Simulation summary

Task: estimate the DFT-LDA result for a 2D slab of TaS₂.
Answer: DOS within ~0.2 eV of EF 0.754 states/eV per atom

Q: What does optB86b-vdW give for a 2D slab of HfSTe (two layers, parallel, Te over Hf)?
A: The DOS within ~0.2 eV of EF is 0.217 states/eV per atom.

Q: What does PBE+D3(BJ) give for a sheet of NbS2 (two layers, parallel, S over S)?
A: The DOS within ~0.2 eV of EF is 0.837 states/eV per atom and the adhesion energy between the two layers is 0.384 J/m².